vdW-DF2 predicts that Mg2Zr3In3 in C222 (remark: doubtful: the cell and its end members may not have kept one structure) has a mixing enthalpy with respect to I4/mmm MgZr3 and I4/mmm MgIn3 of 1.162 meV/atom.